DFT results

Calculations on the C54 TiSi$_2$ (113) twin boundary with Al substituting for Ti (1.4 solute atoms per nm², with a the shortest axis and c the longest) with r2SCAN + Landauer transport (remark: this method missed its lab check on pure metals' clean boundaries; may not be converged) yield a ΔRA relative to the clean boundary of 0.24 fΩ m², a RA product of 1.92 fΩ m², a mean electron reflectivity of 53.5 % and a G/A (Landauer) of 0.2793 ×10¹⁵ S/m². Calculations on Cl on O's site in amorphous InGaZnO4 (cooled at 270 K/ps) (at an O site originally bonded to Ga at 1.90 Å, Ga at 2.04 Å, In at 2.12 Å, In at 2.30 Å) with DD-PBE0 (remark: a learned potential made the glass; not checked against measurements; one site in one model; includes a lasting rearrangement of the glass) yield a V_O filling energy per ½Cl$_2$ (charge 0 vacant, +1 occupied, ε$_F$ at the CBM, negative if energy is released) of -1.29 eV and a V_O filling energy per ½Cl$_2$ (charge +2 vacant, +1 occupied, ε$_F$ at the CBM, negative if energy is released) of -0.86 eV. Calculations on an In atom (bonded to 6 O; 3.34 Å from the defect) at an O vacancy (charge +2; the missing O was bonded to 3 In and 1 Ga; nearest metals Ga at 1.6 Å, In at 2.1 Å, In at 2.5 Å, In at 2.8 Å and In at 3.3 Å) in non-crystalline In–Ga–Zn oxide with [In]:[Ga]:[Zn] = 4:1:1 with r²SCAN (remark: such values missed their lab check, which had only other elements; a learned potential made the glass) yield a nuclear quadrupole interaction constant C_Q(¹¹⁵In) of -81 MHz and an EFG asymmetry parameter η of 0.31. Calculations on a free-standing (-111) film of 5 cation layers cut from monoclinic (P21/c) HfO2 (with 6 H2O taken up on each face per 44 Å² cell) with r2SCAN+rVV10 (remark: not checked against measurements; some molecules are loosely bound and turn easily; sensitive to the arrangement of H; the k-mesh can miss a band edge) yield an ionization energy averaged over both surfaces of 5.74 eV, an average electron affinity (EA) of the top and bottom surfaces of 1.10 eV and a calculated band gap E$_g$ (counting any surface states) of 4.7 eV. Calculations on wurtzite Al0.67Sc0.33N with La on 16.7% of the cation sites ((0001) film at -2% biaxial strain, one quasi-random Al24Sc16La8N48 cell, lowest unconstrained path found for polarization reversal in 48 formula units) with r2SCAN+rVV10 (remark: not checked against measurements) yield an energy barrier for polarization reversal of 37.6 meV per formula unit. Calculations on the gas-phase ion-pair formation e⁻ + B(CH2tBu)Cl2 → BCl2⁻ + CH2tBu⁺ (rearranged) + e⁻ with B2GP-PLYP-D3(BJ)//ωB97X-D3(BJ) (remark: not checked against measurements) yield a 0 K thermochemical threshold energy of 9.56 eV. With r2SCAN ΔSCF on r2SCAN+rVV10 geometries, we obtain for a Zr atom (bonded to 4 Cl, and to F of the surface) of intact adsorbed ZrCl4 on (101)-oriented α-cristobalite SiO$_2$ with 4.9 × 10¹⁴ surface F atoms/cm² (surface concentration Γ = 0.61 nm⁻²) (remark: its lab check passed, but had no case like this; its calibration, in a metal, may not carry over; less sure for a transition metal in a compound) a Zr 3d5/2 core-electron binding energy (CEBE) from the adsorbate-free substrate's vacuum level on a scale anchored to one measured line of 188.77 eV. Calculations on the reaction Si-H* + AlMe2(OiPr) → Si-AlMe(OiPr)* + CH4 (ligand exchange on a hydrogen-ended surface) on Si(111) with a monolayer of hydrogen (one H bound to each top Si) (in-plane supercell area of 1.15 nm²) with transition-state theory on HSE06-D3(BJ)//r2SCAN+rVV10 (remark: not checked against measurements) yield a base-10 logarithm of the forward reaction rate constant (s⁻¹) from the adsorbed complex at 100 °C of -4.2, a base-10 logarithm of the forward reaction rate constant (s⁻¹) from the adsorbed complex at 200 °C of -0.9, a base-10 logarithm of the forward reaction rate constant (s⁻¹) from the adsorbed complex at 300 °C of 1.3 and a base-10 logarithm of the forward reaction rate constant (s⁻¹) from the adsorbed complex at 400 °C of 2.8. Calculations on an H atom (neighbours In at 1.81 Å (which has 5 O), In at 2.00 Å (5 O); nearest O at 2.43 and 2.63 Å) at interstitial H (charge -1; as H on metal; nearest metals In at 1.8 Å, In at 2.0 Å, In at 3.0 Å, Ga at 3.0 Å and Zn at 3.2 Å) in amorphous In-Ga-Zn oxide (In:Ga:Zn = 2:1:2) with HSE06 on r2SCAN geometries (remark: such values missed their lab check, which had only other elements; a learned potential made the glass; usually not the lowest form at this charge) yield a ²H quadrupolar coupling constant (C_Q) of 0.044 MHz and an EFG asymmetry parameter η of 0.70. With r²SCAN, we obtain for an O atom (neighbours Ga at 1.93 Å (which has 4 O), Zn at 1.97 Å (4 O), In at 2.24 Å (5 O), In at 2.25 Å (4 O); 2.79 Å from the defect) at an O vacancy (charge 0; the missing O was bonded to 1 In and 2 Ga; nearest metals In at 1.1 Å, Ga at 1.5 Å, Ga at 3.2 Å, Ga at 3.3 Å and Ga at 3.4 Å) in non-crystalline In–Ga–Zn oxide with [In]:[Ga]:[Zn] = 1:4:1 (remark: such values missed their lab check; a learned potential made the glass; includes a lasting rearrangement of the glass) a ¹⁷O quadrupolar coupling constant C_Q of -3.27 MHz and an EFG asymmetry parameter η of 0.79. Calculations on a Si dangling bond (backed by two N and one O) near the interface of Si4O5N2 on Si(001) (1.9 Å into the amorphous Si4O5N2 from interface 1) with r²SCAN (remark: one site in one model; shallow levels aren't counted) yield a stable defect charge at E$_F$ − E$_V$ = 0, with E$_V$ that of Si of 1 e and a q at E$_F$ = E$_{CBM}$ of Si of 0.00 e. Calculations on O vacancy in the vicinity of the a-In$_3$GaZn$_2$O$_8$/a-Al$_2$O$_3$ interface (2.6 Å into the amorphous In3GaZn2O8 from interface 1, total charge +1, reaction: H in the O vacancy → the vacancy + H on a nearby anion) with HISS + transition-state theory with a kT/h prefactor (remark: one path at one site in one model; an end point may not be fully relaxed; more than one step, with one saddle converged; the products have a lower arrangement; not checked against measurements) yield a common logarithm of the zero-point-corrected back-reaction rate in s⁻¹ at 125 °C of -3.6 and a common logarithm of the zero-point-corrected back-reaction rate in s⁻¹ at 400 °C of 3.4. Calculations on gaseous Zn(NH2)2⁻ (doublet, anion of: diamidozinc) with ωB97X-D3(BJ) (remark: the ion is at best metastable) yield a Hirshfeld charge on Zn of -0.08 e, a Hirshfeld fragment charge of each amide (NH2) ligand of -0.46 e, a Zn Hirshfeld spin population of 0.75 and a Hirshfeld α − β electron population on each amido ligand of 0.13. Calculations on tricarbonyl(1,3-cyclohexadiene)ruthenium adsorbed on a full inhibitor layer of acetylacetone (enol) (bound by Hacac + NH2* → C5H7O2* + NH3; 3.4 per nm²), less one molecule per cell, on amorphous Si3N4 with 4.3 NH2 and 4.3 NH per nm² (1.16 nm² cell) with transition-state theory on ωB97M-V//r2SCAN+rVV10 (remark: not checked against measurements; one patch of a glass that a learned potential made; the slab has a lower form; with estimated vibrations) yield an Arrhenius parameter E$_a$ of molecular desorption at 250 °C of 0.75 eV, a log10(k$_{des}$/s⁻¹) for molecular desorption at 150 °C of 9.1, a log10(k$_{des}$/s⁻¹) for molecular desorption at 250 °C of 10.8 and a log10(k$_{des}$/s⁻¹) for molecular desorption at 350 °C of 12.0. With HSE06, we obtain for Al-for-Ta substitution in the TaN(001)/a-HfO$_2$/TaN(001) stack (excess O: 4.8 nm⁻²) (site in the electrode's interface layer (interface 1), CN(N) = 5, CN(O) = 1, 8.0×10¹³ cm⁻²) (remark: one site in one model; only its sign was checked against measurements) an electron injection barrier shift (positive = EWF increase) of 0.01 eV. With HSE06 on r2SCAN+rVV10 geometries, we obtain for Ge-alloyed polar Pca2₁ Hf$_{0.5}$Zr$_{0.5}$O$_2$ with Ge on 6.25% of cation sites (film orientation (111), -1% biaxial strain, single quasi-random Hf$_{15}$Zr$_{15}$Ge$_2$O$_{64}$ supercell, lowest unconstrained path located for switching 32 formula units) (remark: not checked against measurements) an energy barrier for polarization reversal of 7.2 meV per formula unit.